Q: What does r²SCAN give for the (Mg_Si + Va_O) complex in alpha-quartz SiO2 (P3221, no. 154) (spin state with total moment 0 μB for defect charge 0 and 1 μB for defect charge -1, metastable form of the defect at charge -1) (remark: from an extrapolated curve; such values missed their lab check)?
A: The relaxation energy in charge state -1, from the equilibrium geometry of charge state 0 is 3.35 eV.

Task: estimate the r²SCAN result for Pd on Al's site in wurtzite AlN (P63mc) (net spin 1 μB at charge -2 and 0 μB at charge -3) (remark: such values missed their lab check).
Answer: relaxation energy in charge state -2, from the equilibrium geometry of charge state -3 0.76 eV, Huang–Rhys factor in charge state -2, starting from the geometry of charge state -3 32, effective phonon energy at charge -2, -2/-3 configuration coordinate 19 meV, relaxation energy in charge state -3, from the equilibrium geometry of charge state -2 0.86 eV, Huang–Rhys factor in charge state -3, starting from the geometry of charge state -2 33 and effective phonon energy at charge -3, -2/-3 configuration coordinate 21 meV

Q: What does r²SCAN give for C on O's site in HfO2 (Pca21) (on the O site with 4 Hf neighbours at a mean 2.18 Å, net spin 0 μB at charge +2 and 1 μB at charge +1, in a metastable form at charge +2) (remark: such values missed their lab check)?
A: The relaxation energy in charge state +2, from the equilibrium geometry of charge state +1 is 1.23 eV, the Huang–Rhys factor in charge state +2, starting from the geometry of charge state +1 is 38, the effective phonon energy at charge +2, +2/+1 configuration coordinate is 27 meV, the relaxation energy in charge state +1, from the equilibrium geometry of charge state +2 is 1.34 eV, the Huang–Rhys factor in charge state +1, starting from the geometry of charge state +2 is 40 and the effective phonon energy at charge +1, +2/+1 configuration coordinate is 29 meV.

Q: What does r²SCAN give for the point defect Zn_Si in 4H-SiC (P63mc, no. 186) (hexagonal Si site, net spin 2 μB at charge 0 and 1 μB at charge -1, metastable configuration at charges 0 and -1) (remark: the spin is unsure; such values missed their lab check)?
A: The relaxation energy in charge state 0, from the equilibrium geometry of charge state -1 is 0.19 eV, the Huang–Rhys factor in charge state 0, starting from the geometry of charge state -1 is 3.1, the effective phonon energy at charge 0, 0/-1 configuration coordinate is 44 meV, the relaxation energy in charge state -1, from the equilibrium geometry of charge state 0 is 0.21 eV, the Huang–Rhys factor in charge state -1, starting from the geometry of charge state 0 is 3.1 and the effective phonon energy at charge -1, 0/-1 configuration coordinate is 51 meV.

Task: estimate the DD-r2SCAN result for the (P_N + Va_Ga) complex in hexagonal GaN (spin state with total moment 1 μB for defect charge 0 and 0 μB for defect charge -1) (remark: the same atoms are lower as another defect; it has rearranged away from the named sites; a lower electronic state was found; such values missed their lab check).
Answer: relaxation energy in charge state 0, from the equilibrium geometry of charge state -1 2.12 eV and relaxation energy in charge state -1, from the equilibrium geometry of charge state 0 1.00 eV

Task: estimate the r²SCAN result for the (Al_Ga + Va_Zn) complex in ZnGaInO4 (P2/m, no. 10) (no cation disorder, net spin moment per supercell 1 μB in charge state -1 and 0 μB in charge state -2) (remark: one charge is never the lowest (negative U); from an extrapolated curve; such values missed their lab check).
Answer: relaxation energy in charge state -1, from the equilibrium geometry of charge state -2 0.36 eV and Huang–Rhys factor in charge state -1, starting from the geometry of charge state -2 7.2

Task: estimate the HSE result for the point defect P_O in wurtzite ZnO (spin state with total moment 1 μB for defect charge +6 and 0 μB for defect charge +5) (remark: it has rearranged away from the named sites; the same atoms are lower as another defect; an unsure charge correction; such values missed their lab check).
Answer: relaxation energy in charge state +6, from the equilibrium geometry of charge state +5 1.15 eV and relaxation energy in charge state +5, from the equilibrium geometry of charge state +6 0.98 eV

Q: What does HISS give for the (C_Si + F_i) complex in diamond cubic Si (Fd-3m, no. 227) (spin state with total moment 1 μB for defect charge 0 and 0 μB for defect charge -1, metastable form of the defect at charge -1) (remark: one charge is never the lowest (negative U); one charge would lose its carrier to a band; such values missed their lab check)?
A: The relaxation energy in charge state 0, from the equilibrium geometry of charge state -1 is 0.28 eV, the Huang–Rhys factor in charge state 0, starting from the geometry of charge state -1 is 12, the effective phonon energy at charge 0, 0/-1 configuration coordinate is 24 meV, the effective phonon energy at charge -1, 0/-1 configuration coordinate is 27 meV and the photoluminescence linewidth at 0 K for recombination of a valence-band hole with the defect in charge state -1 is 0.20 eV.

Task: estimate the HSE result for the point defect Re_C in cubic diamond (C) (spin state with total moment 1 μB for defect charge 0 and 0 μB for defect charge -1) (remark: such values missed their lab check).
Answer: relaxation energy in charge state 0, from the equilibrium geometry of charge state -1 0.03 eV, Huang–Rhys factor in charge state 0, starting from the geometry of charge state -1 0.36, effective phonon energy at charge 0, 0/-1 configuration coordinate 86 meV, relaxation energy in charge state -1, from the equilibrium geometry of charge state 0 0.03 eV, Huang–Rhys factor in charge state -1, starting from the geometry of charge state 0 0.37 and effective phonon energy at charge -1, 0/-1 configuration coordinate 88 meV

Task: estimate the DD-r2SCAN result for Sc on Hf's site next to a vacancy of O in HfZrO4 (Pc) (on the O site with 2 Hf + 2 Zr neighbours at a mean 2.19 Å, net spin 0 μB at charge -1 and 1 μB at charge -2) (remark: the pair isn't bound at some charges; such values missed their lab check).
Answer: relaxation energy in charge state -1, from the equilibrium geometry of charge state -2 0.85 eV, Huang–Rhys factor in charge state -1, starting from the geometry of charge state -2 20, effective phonon energy at charge -1, -1/-2 configuration coordinate 34 meV and effective phonon energy at charge -2, -1/-2 configuration coordinate 32 meV

Q: What does r²SCAN give for the (Va_N + H_i) complex in beta-Si3N4 (P63/m, no. 176) (N site with 3 Si ligands, mean bond length 1.74 Å, net spin moment 1 μB when the charge is -1 and 0 μB when it is -2, metastable geometry at charge -1) (remark: one charge is never the lowest (negative U); such values missed their lab check)?
A: The relaxation energy in charge state -1, from the equilibrium geometry of charge state -2 is 0.95 eV, the Huang–Rhys factor in charge state -1, starting from the geometry of charge state -2 is 18, the effective phonon energy at charge -1, -1/-2 configuration coordinate is 46 meV, the relaxation energy in charge state -2, from the equilibrium geometry of charge state -1 is 1.02 eV, the Huang–Rhys factor in charge state -2, starting from the geometry of charge state -1 is 17 and the effective phonon energy at charge -2, -1/-2 configuration coordinate is 53 meV.